crystal & space group & theory & result \\
\hline
NH$_{4}$H$_{2}$PO$_{3}$ & P2$_{1}$/c, monoclinic & r2SCAN+rVV10 & m$_{h}$* along c 2.9 m_0; hole effective mass along [010] 5.6 m_0; hole effective mass perpendicular to the bc plane 18 m_0 \\
C$_{20}$H$_{16}$Cl$_{2}$N$_{2}$O$_{4}$Zn$_{2}$ & P$\bar{1}$, triclinic & r2SCAN+rVV10 & effective mass of holes in the [110] direction 7.0 m_0; hole effective mass along a direction 16° from [1$\bar{1}$$\bar{1}$] 45 m_0 \\
CeAcTaN4 & Cmcm & r2SCAN & a-axis hole mass m$_{h}$,a 0.21 m_0; m$_{h}$* along c 0.54 m_0; hole effective mass along [010] 2.4 m_0 \\
orthorhombic gadolinium molybdate & - & r2SCAN & a-axis hole mass m$_{h}$,a 38 m_0 \\
C10H16ClCuN4S2 & C2/c & r2SCAN+rVV10 & effective hole mass along a direction tilted 6° from the c axis 17 m_0; hole effective mass along [010] 32 m_0 \\
SnSbAsSe & R3m, rhombohedral & r2SCAN+rVV10 & hole effective mass in the ab plane 3.5 m_0; m$_{h}$* along c 0.23 m_0 \\
tetragonal strontium magnesium tungstate & - & r2SCAN & hole effective mass in the ab plane 3.2 m_0; m$_{h}$* along c 1.4 m_0 \\
AuMnRbCl$_{6}$ & C2, monoclinic & r2SCAN+U+rVV10 & hole effective mass at 17° from the normal to the ab plane 15 m_0; hole effective mass along [010] 30 m_0 \\
HgKIBr$_{2}$ & P2$_{1}$/m, monoclinic & r2SCAN+rVV10 & effective mass of holes in the [101] direction 0.73 m_0; hole effective mass along [010] 1.7 m_0; hole effective mass along a direction 5° from [10$\bar{1}$] 4.1 m_0 \\
Ag$_{7}$S$_{2}$ClF$_{2}$ & Imm2, orthorhombic & r2SCAN & a-axis hole mass m$_{h}$,a 1.1 m_0; m$_{h}$* along c 1.6 m_0; hole effective mass along [010] 4.2 m_0 \\
Ba$_{3}$Si$_{3}$ON$_{5}$Cl & Cc, monoclinic & r2SCAN & m$_{h}$* along c 0.42 m_0; hole effective mass along [010] 2.3 m_0; hole effective mass perpendicular to the bc plane 7.6 m_0 \\
FrPd2O3 & R-3m & r2SCAN & hole effective mass in the ab plane 1.7 m_0 \\
high-pressure cesium pentaborate & - & r2SCAN & m$_{h}$* along c 5.0 m_0; a-axis hole mass m$_{h}$,a 6.5 m_0; hole effective mass along [010] 7.4 m_0 \\
GaSiAsTe & P3m1, trigonal & r2SCAN+rVV10 & hole effective mass in the ab plane 0.86 m_0; m$_{h}$* along c 0.11 m_0 \\
MnCs$_{2}$I$_{2}$Br$_{4}$ & I4/mmm, tetragonal & r2SCAN+U+rVV10 & hole effective mass in the ab plane 1.4 m_0; m$_{h}$* along c 0.63 m_0 \\
CrAgGeSe$_{3}$ & Cmcm, orthorhombic & r2SCAN & hole effective mass along [010] 1.2 m_0; m$_{h}$* along c 1.8 m_0; a-axis hole mass m$_{h}$,a 2.4 m_0 \\
Sr4PtO6 & R-3c & r2SCAN & hole effective mass in the ab plane 3.6 m_0; m$_{h}$* along c 2.6 m_0 \\
AlAgCsF$_{6}$ & Pnma, orthorhombic & r2SCAN & m$_{h}$* along c 11 m_0; hole effective mass along [010] 14 m_0 \\
CsZn4As3 & P4/mmm & r2SCAN & hole effective mass in the ab plane 0.33 m_0; m$_{h}$* along c 3.4 m_0 \\
TaYBa$_{2}$S$_{6}$ & R$\bar{3}$m, rhombohedral & r2SCAN+rVV10 & hole effective mass in the ab plane 0.66 m_0; m$_{h}$* along c 3.6 m_0 \\
In$_{2}$GeS & I$\bar{4}$2d, tetragonal & r2SCAN+rVV10 & hole effective mass in the ab plane 0.97 m_0; m$_{h}$* along c 0.99 m_0 \\
Tl2DyHoSe4 & P2/m & r2SCAN+rVV10 & hole effective mass perpendicular to the ab plane 0.16 m_0; a-axis hole mass m$_{h}$,a 0.45 m_0; hole effective mass along [010] 0.45 m_0 \\
PuLa$_{2}$Rb$_{2}$O$_{6}$ & C2/m, monoclinic & r2SCAN & hole effective mass along a direction 9° from [10$\bar{1}$] 28 m_0; hole effective mass along [010] 48 m_0 \\
n = 2 Ruddlesden–Popper Hf$_{2}$Ba$_{3}$S$_{7}$ & - & r2SCAN+rVV10 & hole effective mass in the ab plane 1.6 m_0; m$_{h}$* along c 0.73 m_0 \\